Calculated properties

1. Sr2NbO4 (I4/mmm): r2SCAN+rVV10 maximum local magnetic moment 0.31 μB, Js 0.00 T, abs(P(EF)) 0.00 %, lowest energy among non-FM spin configurations, referenced to FM -8 meV per magnetic atom
2. Mn8CoNi9Al18 (C2/m, no. 12): DFT (r2SCAN) maximum local magnetic moment 2.94 μB, Js 0.56 T, abs(P(EF)) 3 %
3. Fe4Co8Ga3Si (R-3m, no. 166): DFT (r2SCAN) maximum local magnetic moment 2.97 μB, Js 1.37 T, abs(P(EF)) 51 %, lowest energy among non-FM spin configurations, referenced to FM 94 meV per magnetic atom
4. CaGdZn4 (Imm2, no. 44): DFT (r2SCAN) maximum local magnetic moment 7.19 μB, Js 0.00 T, abs(P(EF)) 0.00 %, lowest energy among non-FM spin configurations, referenced to FM -9 meV per magnetic atom
5. NaMn(SeO4)2 (C2/m, no. 12): DFT (r2SCAN) maximum local magnetic moment 3.24 μB, Js 0.00 T, lowest energy among non-FM spin configurations, referenced to FM -11 meV per magnetic atom
6. La3AlSn3 (C2/m, no. 12): DFT (r2SCAN) maximum local magnetic moment 0.13 μB, Js 0.03 T, abs(P(EF)) 3 %
7. CaNiIr (Imma, no. 74): DFT (r2SCAN) maximum local magnetic moment 0.16 μB, Js 0.05 T, abs(P(EF)) 7 %
8. PbFe2O(PO4)2 (Pmc21, no. 26): r2SCAN+U maximum local magnetic moment 4.01 μB, Js 0.00 T, lowest energy among non-FM spin configurations, referenced to FM -86 meV per magnetic atom